{"formula": "Nb6WRh", "sg": "Pm-3", "case": "manganese dopant on a tungsten site, 1 in 4", "xc": "PBEsol", "N(E) within ~0.4 eV of EF [states/eV per atom]": 0.995}
{"formula": "Mg3PdAl3Ge2", "sg": "P-62m", "xc": "r2SCAN", "N(E) within ~0.4 eV of EF [states/eV per atom]": 0.213, "arithmetic mean of the Voigt and Reuss shear moduli [GPa]": 45.19, "Young's modulus (Voigt–Reuss–Hill average) [GPa]": 115.0, "elastic modulus C11 [GPa]": 149.5, "elastic modulus C12 [GPa]": 52.81, "elastic modulus C13 [GPa]": 54.62}
{"formula": "LaPd4Zn8", "sg": "C2/m", "xc": "PBEsol", "N(E) within ~0.4 eV of EF [states/eV per atom]": 0.460}
{"formula": "MgWPd6", "sg": "P4/mmm", "xc": "r2SCAN+SOC", "N(E) within ~0.4 eV of EF [states/eV per atom]": 0.403}
{"formula": "ZrTi2SnSe8", "sg": "C2/m", "xc": "HSE06+D3(BJ)", "N(E) within ~0.4 eV of EF [states/eV per atom]": 0.115}
{"formula": "Sc5Co2As", "sg": "Fmmm", "case": "neutral cobalt monovacancy, 32-atom cell", "xc": "r2SCAN+rVV10", "N(E) within ~0.4 eV of EF [states/eV per atom]": 0.894}
{"formula": "Y2Zn2In", "sg": "P4/mbm", "case": "neutral zinc-on-indium antisite, 30-atom cell", "xc": "r2SCAN+SOC", "N(E) within ~0.4 eV of EF [states/eV per atom]": 0.696}
{"formula": "NbW3S6Se2", "sg": "Imm2", "case": "As substituting for Se, 1 in 4", "xc": "GFN1-xTB (tight binding)", "N(E) within ~0.4 eV of EF [states/eV per atom]": 0.607}